Crystal, Space group, Case, Theory, Remark, Result
aqueous cleavage of the Si-O bond of Si(OH)2-O in the ring Si(OH)2O(Si(OH)2O) (a cluster model of strained SiO2) by acid hydrolysis with H3O⁺, -, "extra explicit waters: 3, etchant: 1 M, mechanism: associative", ωB97M-V/SMD//B3LYP-D4, "this method missed its lab check; probably too high, as the hydronium must stay beside the bond", ΔE_elec of the reactant complex vs. separated reactants -46.2 kJ mol⁻¹; ΔE_elec of TS1 (Si-O formation) vs. separated reactants -29.6 kJ mol⁻¹; electronic energy of the intermediate adduct with respect to the isolated reactants -47.0 kJ mol⁻¹; electronic energy of the post-reactive complex measured from the reactants at infinite separation -127.9 kJ mol⁻¹
interstitial H in a stack of amorphous HfO2 between Ti3AlC(001) electrodes, -, "4.0 Å inside the electrode from interface 1, 7.2×10¹³ per cm²", r2SCAN, one site in one model; the oxide holds a little charge at the Fermi level; only its sign was checked against measurements, "change in electron barrier height, ΔΦB,n (positive = higher EWF) 0.02 eV"
monoclinic ZrO2, P21/c, "F on O's site next to a vacancy of O, charge 0, spin 1/2, on the O site with 4 Zr at a mean 2.21 Å and the O site with 3 Zr at a mean 2.09 Å, about C1 symmetry", HSE06, -, integrated spin density summed over all F sites 0.04 electrons; integrated spin density summed over all O sites 0.22 electrons; integrated spin density summed over all Zr sites 0.73 electrons
"AlN(0001), with three F for every four top Al atoms", -, "surface Al atom (bonded to 3 N and F; 1.9 Å below the adsorbate-free surface's top heavy atom; one of 2 alike) beside reacted SiCl4 (split into Cl3Si (on F) and Cl (on Al)), coverage 1.00 per nm²", PBEsol ΔSCF on r2SCAN+rVV10 geometries, "its lab check passed, but had no case like this; the slab has an unscreened polarization field; the slab's own field lowers the top's lines by roughly 0.55 eV against the substrate's; other products may be lower", Al 2p3/2 core-level shift with respect to the substrate line 0.71 eV
Ga on As's site near the interface of pseudomorphic Al0.25Ga0.75As on GaAs(001), -, "4.9 Å from interface 1 on the Al₀.₂₅Ga₀.₇₅As side, at a site with 1 Al and 3 Ga nearest neighbours", r2SCAN, one site in one model; one charge is only metastable; not converged with the cell's size; the same calculation in HSE06 missed its lab check, "Et − Ev (+2/+1), GaAs -0.25 eV"
"gas-phase dissociative ionization e⁻ + 1,4-C6H4F2 → C6H3F2 (SMILES Fc1[c]cc(F)cc1) + H⁺ + 2 e⁻", -, "parent molecule: 1,4-difluorobenzene", PBE0-D3(BJ)//ωB97X-D3(BJ), -, thermodynamic energy threshold E_thr at 0 K 18.41 eV
amorphous SiO₂ with 4.1 OH/nm², -, "reaction O-H* + AlEt3 → O-AlEt2* + C2H6 (AlEt3 = triethylaluminium), cell footprint 1.45 nm²", HSE06-D3(BJ)//r2SCAN+rVV10, r2SCAN+rVV10 missed its lab check on barriers; one patch of a glass that a learned potential made; the slab has a lower form, barrier height measured from the adsorbed state 0.23 eV; TS energy relative to separated reactants -1.01 eV
Sc₂BC₂, "I4/mmm, tetragonal", DFT-r2SCAN optimised crystal structure, HSE06, -, "specific Sharvin conductance, (001) plane 0.565 ×10¹⁵ S/m²; specific Sharvin conductance, (100) plane 0.358 ×10¹⁵ S/m²; specific Sharvin conductance, (110) plane 0.385 ×10¹⁵ S/m²; specific Sharvin conductance, (101) plane 0.401 ×10¹⁵ S/m²; specific Sharvin conductance, (111) plane 0.412 ×10¹⁵ S/m²"
amorphous 4:2:3 indium-gallium-zinc oxide, -, "Zn atom (bonded to 5 O; 3.03 Å from the defect) at interstitial H (charge -1; as H on metal; nearest metals In at 2.0 Å, In at 2.0 Å, In at 2.3 Å, Zn at 3.0 Å and Zn at 3.0 Å)", r2SCAN, "such values missed their lab check; a learned potential made the glass; usually not the lowest form at this charge; includes a lasting rearrangement of the glass; the sign means little, as η is near 1", ⁶⁷Zn NQCC (C_Q) -12.0 MHz; EFG asymmetry parameter η 0.92
amorphous 1:2:1 indium-gallium-zinc oxide, -, "H atom (neighbours Ga at 1.58 Å (which has 3 O), Ga at 1.98 Å (4 O); nearest O at 2.35 and 2.54 Å) at an O vacancy holding one H (charge -1; as H on metal; the missing O was bonded to 3 Ga; nearest metals Ga at 1.4 Å, Zn at 2.0 Å, Ga at 2.3 Å, Zn at 3.0 Å and Ga at 3.2 Å)", r2SCAN, "such values missed their lab check, which had only other elements; a learned potential made the glass; metals trap two of the electrons, and in HSE06 such forms are almost never as stable as charge +1", ²H quadrupole coupling constant C_Q 0.071 MHz; EFG asymmetry parameter η 0.32
Si–O bond cleavage in Si(OH)₃-OZr(OH)₃ (zirconium silicate cluster model) by OH⁻ in aqueous solution, -, "extra explicit waters: 3, etchant: 1 M, mechanism: associative", ωB97M-V/C-PCM//B3LYP-D4, "this method missed its lab check; includes the metal's uptake of water; the metal may hold too few waters; forms with a further bridge, which can be much lower, were left out", "ΔG(separated reactants → reactant complex) at 25 °C -109.2 kJ mol⁻¹; Gibbs free energy of the first transition state (Si-O bond formation) relative to the separated reactants at 25 °C -26.1 kJ mol⁻¹; relative free energy ΔG of the adduct IM1 at 25 °C (separated reactants taken as zero) -30.6 kJ mol⁻¹; relative Gibbs energy of the adduct INT2 (25 °C, separated reactants as zero) -58.8 kJ mol⁻¹; G_rel of the 3rd TS (Si-O bond-breaking step, T = 25 °C, zero at isolated reactants) -45.4 kJ mol⁻¹; ΔG of the product complex vs. separated reactants (25 °C) -87.5 kJ mol⁻¹"
amorphous 1:1:4 indium-gallium-zinc oxide, -, "Ga atom (bonded to 4 O at 1.80 to 1.85 Å), defect-free, melt-quenched sample 1", LAK on r2SCAN geometries, such values missed their lab check; a learned potential made the glass, C_Q(⁷¹Ga) -14.6 MHz